Calculated properties

Formula; Space group; System; Theory; Remark; Result
YAlN2; Pna21; (010) surface plane, 10.5 Å thick layer; r2SCAN; -; electron affinity 1.5 eV
Sr3CaAl8; Cm; substitutional Eu on the Sr site (next to 12 Al, 1 Ca and 3 Sr), on 1 of 9 sublattice sites; PBEsol; -; substitution energy -0.5 eV
Ge5Si; C2/m; -; PBEsol; -; "shear modulus (Hill average) 52.15 GPa; Young's modulus (Hill average) 126.2 GPa; Poisson's ratio (Hill average) 0.210; Vickers hardness (empirical estimate) 7.875 GPa; longitudinal speed of sound in a polycrystal 5.409 km/s"
In4Bi2SeS7; Cm; -; LDA; -; density of states within about 0.4 eV of the Fermi level 0.256 states/eV per atom
Si3CGe2; Cm; neutral C vacancy defect, 36-atom cell, chemical potentials of the pure elements; HSE06; doubtful: it includes the strain energy of another functional's geometry; formation energy 1.2 eV
Rh4Co4Hg4AlGa3; P-43m; -; MACE-MPA-0 (machine-learned potential); -; bulk modulus 164 GPa
MnPdNiGa; I-4m2; (100) surface plane, 3.8 Å thick layer; MGGAC; -; net magnetic moment 1.2 μB/atom
Sc3Sb2Te; P63/mmc; neutral Te vacancy, 48-atom cell, from the pure elements; r2SCAN; -; formation energy 4.3 eV
KBiTe2; R-3m; -; r2SCAN+D4; -; volume 37 Å³/atom
Pt3Ge2; Cmcm; Sc substituting for Pt (10-fold site), 1 in 18; PBEsol; -; density of states within about 0.4 eV of the Fermi level 0.362 states/eV per atom
V2SnPtS7Te; Cm; -; SevenNet-0 (machine-learned potential); -; "shear modulus (Hill average) 15.13 GPa; Young's modulus (Hill average) 39.97 GPa; highest zone-centre vibration of the computed cell 338.8 cm⁻¹; energy of mixing from Sn3PtS7Te and V3PtS7Te in the R3m structure -4.563 meV/atom; Poisson's ratio (Hill average) 0.321; longitudinal speed of sound in a polycrystal 3.385 km/s"
SrMgPd2Ga; I-4m2; neutral Sr self-interstitial, 25-atom host supercell; HSE06; -; density of states within about 0.4 eV of the Fermi level 0.371 states/eV per atom
GeSi7; R3m; -; r2SCAN; -; "lattice constant a 3.868 Å; lattice constant c 75.73 Å"
Nb8Fe2PdSb4; C2; substitutional Ti on the Nb site, on 1 of 16 sublattice sites; r2SCAN; -; density of states within about 0.4 eV of the Fermi level 0.701 states/eV per atom
Co3Ni; Pmmn; (100) surface plane, 4.0 Å thick layer; HSE06; doubtful; work function 4.4 eV
tetragonal H4NI; -; 2D sheet, 2-layer; rVV10; -; electron affinity 3.0 eV